Computed values

PET-MAD-S 1.6 (machine-learned potential) predicts that the (100) surface of BiF3 [Cmcm] (9.5 Å film) has a surface energy per unit area of 0.59 J/m². optB88-vdW predicts that a (100)-oriented surface of In₄SnTe₅ [I4/mmm] (t_film = 8.8 Å) (remark: doubtful: it includes the strain energy of another functional's geometry) has a surface energy per unit area of 0.34 J/m². rVV10 gives a (010)-oriented surface of InAl₂P₃ [Cc] (t_film = 17.8 Å) (remark: doubtful: it includes the strain energy of another functional's geometry) a surface energy per unit area of 0.95 J/m². PBEsol predicts that a (112̄0)-oriented surface of MgCd₂HgTe₄ [P3m1] (t_film = 4.6 Å) has a surface energy per unit area of 0.22 J/m². HSE06 gives a (010)-oriented surface of MgSc₆Cu₅ [Cmmm] (t_film = 13.8 Å) (remark: doubtful: it includes the strain energy of another functional's geometry) a surface energy per unit area of 1.30 J/m². PET-OMat-S (machine-learned potential) gives a (010)-oriented surface of KNa₂P [Pmmn] (t_film = 16.0 Å) a surface energy per unit area of 0.28 J/m². HSE06 predicts that a (100)-oriented surface of Cs₂CuAuCl₆ [I4/mmm] (t_film = 7.1 Å) has a surface energy per unit area of 0.09 J/m². HSE06 gives a (100)-oriented surface of CaAl₂Se₄ [I422] (t_film = 14.9 Å) a surface energy per unit area of 0.13 J/m². PET-OMAD-S (machine-learned potential) gives a (112̄0)-oriented surface of RbK₅As₂ [P3m1] (t_film = 11.5 Å) a surface energy per unit area of 0.23 J/m². PBEsol gives the (10-10) surface of CoNiAs [P-62m] (15.6 Å film) a surface energy per unit area of 1.66 J/m². SevenNet-0 (machine-learned potential) gives the (101) surface of Rh5Zn [P4/mmm] (7.8 Å film) a surface energy per unit area of 1.89 J/m². PBEsol predicts that a (010)-oriented surface of Ti₂Ta₄Nb [P1̄] (t_film = 12.2 Å) has a surface energy per unit area of 2.59 J/m². mBEEF gives a (311)-oriented surface of Ir₂Si [Fm3̄m] (t_film = 11.8 Å) (remark: doubtful: it includes the strain energy of another functional's geometry) a surface energy per unit area of 2.61 J/m². MACE-MPA-0 (machine-learned potential) predicts that a (110)-oriented surface of HfPt₂Au [P4/mmm] (t_film = 12.2 Å) has a surface energy per unit area of 1.15 J/m². PET-OMAD-S (machine-learned potential) gives a (110)-oriented surface of Ca₅Au₄Ge [P4/mmm] (t_film = 10.0 Å) a surface energy per unit area of 0.60 J/m². r²SCAN+D3(BJ) predicts that a (111)-oriented surface of Cs₂PoAt₆ [Fm3̄m] (t_film = 13.8 Å) (remark: doubtful: it includes the strain energy of another functional's geometry) has a surface energy per unit area of 0.12 J/m². HSE06 gives the (010) surface of Ir7Rh3 [C2/m] (7.6 Å film) (remark: doubtful: it includes the strain energy of another functional's geometry) a surface energy per unit area of 3.30 J/m². GAM gives a (101̄0)-oriented surface of Y₃PtPd₂In₃ [P6̄2m] (t_film = 6.6 Å) (remark: doubtful: it includes the strain energy of another functional's geometry) a surface energy per unit area of 1.26 J/m². r²SCAN+rVV10 predicts that the (11-20) surface of Hf2PSe [R3m] (3.6 Å film) (remark: doubtful: it includes the strain energy of another functional's geometry) has a surface energy per unit area of 1.34 J/m². r2SCAN gives a (112̄0)-oriented surface of RuIrNi₂Al₄ [R3̄m] (t_film = 10.4 Å) a surface energy per unit area of 1.81 J/m². PBEsol gives a (001)-oriented surface of YTiF₆ [Fm3̄m] (t_film = 12.4 Å) a surface energy per unit area of 0.50 J/m². r²SCAN+rVV10 gives a (001)-oriented surface of Ni₂B [Pnma] (t_film = 9.3 Å) a surface energy per unit area of 2.68 J/m². HSE06 predicts that a (112̄0)-oriented surface of Cd₃ZnS₃Te [P3m1] (t_film = 6.2 Å) has a surface energy per unit area of 0.24 J/m². PET-OMAD-S (machine-learned potential) predicts that a (112̄0)-oriented surface of Ti₂SnN [P6₃/mmc] (t_film = 4.7 Å) has a surface energy per unit area of 1.75 J/m². r²SCAN+D3(BJ)-ATM gives a (112̄0)-oriented surface of Ga₂BP₃ [P3m1] (t_film = 7.3 Å) a surface energy per unit area of 0.85 J/m². optB88-vdW gives a (110)-oriented surface of Zr₂MoAu [P4/mmm] (t_film = 4.8 Å) (remark: doubtful: it includes the strain energy of another functional's geometry) a surface energy per unit area of 1.77 J/m². PBEsol predicts that a (101̄0)-oriented surface of IrCo₄Pt [P3̄m1] (t_film = 9.0 Å) has a surface energy per unit area of 2.61 J/m². HISS+SOC predicts that the (010) surface of CdSbO2Cl [P21/m] (8.0 Å film) (remark: doubtful: it includes the strain energy of another functional's geometry) has a surface energy per unit area of 0.44 J/m². r2SCAN predicts that a (101̄1)-oriented surface of mu-Ta₆Ni₇ (t_film = 8.2 Å) has a surface energy per unit area of 2.96 J/m². N12 predicts that a (0001)-oriented surface of Y₂Pt₆P [R3̄m] (t_film = 11.3 Å) (remark: doubtful: it includes the strain energy of another functional's geometry) has a surface energy per unit area of 1.01 J/m². r2SCAN gives the (110) surface of TaFe [Pm-3m] (6.4 Å film) (remark: doubtful: it includes the strain energy of another functional's geometry) a surface energy per unit area of 2.78 J/m². PET-MAD-S 1.6 (machine-learned potential) gives the (10-10) surface of Mo2Zn [P-3m1] (7.7 Å film) a surface energy per unit area of 3.07 J/m².